CaCdNi5Zn5 in P3m1 by MACE-MPA-0 (machine-learned potential) => Voigt–Reuss–Hill shear modulus 40.23 GPa, Hill Young's modulus EH 104.7 GPa, largest normal-mode wavenumber at the simulation cell's Brillouin-zone center 292.8 cm⁻¹
IrRu3Rh6Ni2Al12 in Fmm2 by DFT-r2SCAN => near-Fermi-level density of states (DOS, window half-width ≈ 0.4 eV) 0.260 states/eV per atom, ΔE_mix vs. Pmmm Ru2Rh3NiAl6 and Pmmm Ir2Rh3NiAl6 -10.30 meV per atom
SnBiSbTe4 in C2/m, isolated sheet, 2-layer slab by DFT-PBE => average electron effective mass 0.10 m_0
ordered W0.25Mo0.75TeS0.25Se0.75 in Pm by rev-vdW-DF2 => heat of formation -0.5 eV/atom
Mo2Cr in I4/mmm, (1 1 0) surface plane, d_slab = 8.7 Å by DFT-PBE (remark: doubtful) => vacuum work function 4.6 eV
Bi2AlRuO6 in R-3 by DFT-PBEsol => heat of formation -1.6 eV/atom
α-PbO2-type tin dioxide, (0 0 1) surface plane, d_slab = 5.2 Å by MACE-MPA-0 (machine-learned potential) => surface energy γ 1.2 J/m2
ordered Hf0.5Zr0.5SO in Cmmm by SevenNet-0 (machine-learned potential) => average volume per atom 17 Å³ per atom
lanthanum scandate in P21/m by MACE-MPA-0 (machine-learned potential) => bulk modulus B0 96 GPa
ordered Ga0.5Al0.5N in P4/mmm, (1 1 0) surface plane, d_slab = 6.2 Å by HSE06@PBE => ionization energy 5.0 eV
HfNi2Si2 in I4/mmm, (1 0 0) surface plane, d_slab = 7.4 Å by DFT-PBEsol => average nearest-neighbor distance 2.335 angstrom, vertical distance between the film's topmost and bottommost nuclei 6.006 angstrom, shortest interatomic distance 2.209 angstrom
ordered Mg0.75Zn0.25O in P4/mmm, (1 1 0) surface plane, d_slab = 10.6 Å by DFT-PBE => ionization energy 4.8 eV
wurtzite magnesium sulfide, (10-10) surface plane, d_slab = 10.5 Å by WC => electron affinity (EA) 3.3 eV
TiMo6 in P-1, neutral C interstitial (C_i), 28-atom cell, Ti-rich growth conditions by DFT-PBE (remark: doubtful: it includes the strain energy of another functional's geometry) => energy of formation 0.9 eV
ZrTi2N3 in P-3m1, Hf incorporated on the Zr sublattice (Hf_Zr), 1 of 4 replaced by revPBE (remark: doubtful: it includes the strain energy of another functional's geometry) => substitution energy 0.0 eV
cuprite cuprous oxide, Mn incorporated on the Cu sublattice (Mn_Cu), 1 of 16 replaced by DFT-r2SCAN (remark: doubtful: it includes the strain energy of another functional's geometry) => substitution energy -0.4 eV